First-principles data

Compound & Symmetry & Functional & Result \\
\hline
SrZn2Ge2 & P4/nmm & r2SCAN & Zn 3d electron count per atom (filled states) 10; barycentre of the filled part of the Zn 3d band referenced to the Fermi energy -7.76 eV; Ge 4s electron count per atom (filled states) 1.7; barycentre of the filled part of the Ge 4s band referenced to the Fermi energy -8.58 eV; Ge 4p electron count per atom (filled states) 3.8; barycentre of the filled part of the Ge 4p band referenced to the Fermi energy -2.87 eV \\
ZnRh$_2$Ti & Fm$\bar{3}$m & r2SCAN & Ti 3d electron count per atom (filled states) 2.8; barycentre of the filled part of the Ti 3d band referenced to the Fermi energy -2.89 eV; Rh 4d electron count per atom (filled states) 8.5; barycentre of the filled part of the Rh 4d band referenced to the Fermi energy -3.12 eV; Zn 3d electron count per atom (filled states) 10; barycentre of the filled part of the Zn 3d band referenced to the Fermi energy -7.31 eV \\
Al$_3$Au$_2$NiZrSc$_2$ & Amm2 & r2SCAN & Sc 3d electron count per atom (filled states) 1.8; barycentre of the filled part of the Sc 3d band referenced to the Fermi energy -2.10 eV; Zr 4d electron count per atom (filled states) 3.1; barycentre of the filled part of the Zr 4d band referenced to the Fermi energy -2.21 eV; Ni 3d electron count per atom (filled states) 8.9; barycentre of the filled part of the Ni 3d band referenced to the Fermi energy -2.25 eV \\
Ba4YZn5 & P4/mmm & r2SCAN & Ba 5p electron count per atom (filled states) 6.0; barycentre of the filled part of the Ba 5p band referenced to the Fermi energy -14.06 eV; Y 4d electron count per atom (filled states) 2.6; barycentre of the filled part of the Y 4d band referenced to the Fermi energy -1.50 eV; Zn 3d electron count per atom (filled states) 10; barycentre of the filled part of the Zn 3d band referenced to the Fermi energy -7.21 eV \\
AgCu$_3$ & C2/m & r2SCAN & Cu 3d electron count per atom (filled states) 9.8; barycentre of the filled part of the Cu 3d band referenced to the Fermi energy -2.78 eV; Ag 4d electron count per atom (filled states) 9.8; barycentre of the filled part of the Ag 4d band referenced to the Fermi energy -5.35 eV \\
C12H10Cl3N2Sb & P-1 & r²SCAN+rVV10 & N 2p electron count per atom (filled states) 3.5; DOS-weighted average of E − E$_{VBM}$ over occupied N 2p states -5.09 eV; H 1s electron count per atom (filled states) 0.7; DOS-weighted average of E − E$_{VBM}$ over occupied H 1s states -6.14 eV; C 2p electron count per atom (filled states) 2.7; DOS-weighted average of E − E$_{VBM}$ over occupied C 2p states -5.17 eV \\
B2 ZnGd & - & r2SCAN & Gd 5d electron count per atom (filled states) 2.7; barycentre of the filled part of the Gd 5d band referenced to the Fermi energy -1.64 eV; Gd 4f electron count per atom (filled states) 7.0; barycentre of the filled part of the Gd 4f band referenced to the Fermi energy -5.37 eV; Zn 3d electron count per atom (filled states) 9.9; barycentre of the filled part of the Zn 3d band referenced to the Fermi energy -7.18 eV \\
AuCuSr$_2$As$_2$ & P$\bar{6}$m2 & r2SCAN & As 4p electron count per atom (filled states) 4.6; barycentre of the filled part of the As 4p band referenced to the Fermi energy -3.37 eV \\
AlIr$_2$Hf$_2$ & Immm & r2SCAN & Hf 5d electron count per atom (filled states) 2.9; barycentre of the filled part of the Hf 5d band referenced to the Fermi energy -2.88 eV; Ir 5d electron count per atom (filled states) 8.0; barycentre of the filled part of the Ir 5d band referenced to the Fermi energy -3.41 eV; Al 3p electron count per atom (filled states) 2.3; barycentre of the filled part of the Al 3p band referenced to the Fermi energy -3.81 eV \\
Ni$_6$MoSb & Pmm2 & r2SCAN & Sb 5p electron count per atom (filled states) 3.6; barycentre of the filled part of the Sb 5p band referenced to the Fermi energy -5.51 eV \\
La$_3$Ge$_3$Si$_2$ & Cmcm & r2SCAN & Ge 4p electron count per atom (filled states) 2.7; barycentre of the filled part of the Ge 4p band referenced to the Fermi energy -3.11 eV; Si 3p electron count per atom (filled states) 2.7; barycentre of the filled part of the Si 3p band referenced to the Fermi energy -3.29 eV \\
La6Zn2C & P21/c & r2SCAN & C 2p electron count per atom (filled states) 3.0; barycentre of the filled part of the C 2p band referenced to the Fermi energy -2.18 eV \\